Q: What does r²SCAN+rVV10 give for a surface O atom (bonded to Si, and to Si of the adsorbate; accepting an H bond from O; 0.2 Å above the adsorbate-free surface's top heavy atom) beside the adsorbed product of the step O-H* + Si2Cl6 → O-Si(SiCl3)Cl2* + HCl (SiCl3 = trichlorosilyl) on α-quartz SiO2(0001) with a geminal silanol density of 9.7 nm⁻² (adsorbate coverage of 0.70 per nm²) (remark: the product may have lower forms)?
A: The bond length O-Si is 1.64 Å, the bond length O-Si (to the adsorbate) is 1.63 Å and the hydrogen-bond length from H to its acceptor (accepted from O) is 2.00 Å.